First-principles data

Calculations on an I atom occupying a Se lattice site (I_Se) (site 3 of 5) in Ti₃Se₅ (space group No. 2) (1 in 20) with BEEF-vdW yield an electronic density of states near the Fermi level (within about 0.4 eV) of 0.694 states/eV per atom.
Calculations on a Te atom occupying a Se lattice site (Te_Se) in MgIn₂Se₄ (magnesium indium selenide) (space group No. 82) (1 in 20) with MS1 (remark: doubtful: it includes the strain energy of another functional's geometry) yield a substitution energy of 0.54 eV.